* CaGeZn (#189): DFT (r2SCAN) density of states within about 0.2 eV of the Fermi energy 0.084 states/eV per atom
* CaCu2Si (11-20) surface (#166), 8.1-Å-thick slab: DFT (r2SCAN) density of states within about 0.2 eV of the Fermi energy 0.359 states/eV per atom
* HfScZr2 (0 0 1) surface (#62), 19.2-Å-thick slab: r2SCAN+SOC density of states within about 0.2 eV of the Fermi energy 0.869 states/eV per atom
* Ta2Nb (I4/mmm): DFT-PBEsol density of states within about 0.2 eV of the Fermi energy 1.387 states/eV per atom, mean Fermi speed 4.891 10⁵ m/s, Hill shear modulus 62.03 GPa, E_VRH 168.6 GPa, single-crystal elastic constant C11 287.2 GPa, single-crystal elastic constant C12 150.0 GPa
* AgCu3Pd2 (1 0 1) surface (#123), 8.5-Å-thick slab: TM density of states within about 0.2 eV of the Fermi energy 0.361 states/eV per atom
* CrGa2Sb2 (0 1 0) surface (#72), 17.5-Å-thick slab: DFT (LDA) density of states within about 0.2 eV of the Fermi energy 0.226 states/eV per atom, spin polarization P close to the Fermi level 21.50 %, max. atomic spin moment m_s 2.024 μ_B
* Pd6Zn2B, (111) film, about 9 Å thick (on the ordered crystal's own axes), with Ni for the outermost Pd: vdW-DF-cx (remark: doubtful) density of states within about 0.2 eV of the Fermi energy 0.763 states/eV per atom
* GeSb2Ti5 (1 0 1) surface (#140), 4.6-Å-thick slab: DFT (LDA) density of states within about 0.2 eV of the Fermi energy 1.356 states/eV per atom
* Pt5Ta4Zn (#123): hybrid DFT (HSE06) density of states within about 0.2 eV of the Fermi energy 0.332 states/eV per atom
* SrAu2Al2, (100) film, about 9 Å thick (on the ordered crystal's own axes), with In for the outermost Al: HISS+SOC density of states within about 0.2 eV of the Fermi energy 0.441 states/eV per atom
* CsCl-type AgLa (#221): r2SCAN+SOC density of states within about 0.2 eV of the Fermi energy 0.866 states/eV per atom, mean Fermi speed 5.180 10⁵ m/s
* CoPt4V5 (1 1 0) surface (#123), 7.5-Å-thick slab: DFT-PBEsol density of states within about 0.2 eV of the Fermi energy 1.318 states/eV per atom